Compound; Symmetry; Method; Result
La6IrCoPt2; R3; PBEsol; DOS near E_F (about ±0.4 eV) 0.797 states/eV per atom
Ti2TaC2N; P-3m1; LDA; DOS near E_F (about ±0.4 eV) 0.352 states/eV per atom
ZrNiCu4; F-43m; PBEsol; "DOS near E_F (about ±0.4 eV) 0.498 states/eV per atom; Hill shear modulus 67.46 GPa; VRH-averaged elastic modulus E 178.7 GPa; elastic stiffness constant C11 262.6 GPa; elastic stiffness constant C12 123.6 GPa; elastic stiffness constant C44 66.12 GPa"
In5Al; Fmmm; r2SCAN+rVV10; DOS near E_F (about ±0.4 eV) 0.427 states/eV per atom